First-principles data

a-InGaZnO4 model prepared by cooling at 270 K/ps, O atom (bonded to 2 In and 1 Ga; 3.20 Å from the defect) at an O vacancy holding one H (charge +1; as H on metal; the missing O was bonded to 2 In, 1 Ga and 1 Zn; nearest metals In at 2.0 Å, Zn at 2.2 Å, In at 2.8 Å, Ga at 3.3 Å and Ga at 3.5 Å) / LAK on r²SCAN geometries (remark: such values missed their lab check; a learned potential made the glass; includes a lasting rearrangement of the glass) / quadrupole coupling C_Q of ¹⁷O: 5.22 MHz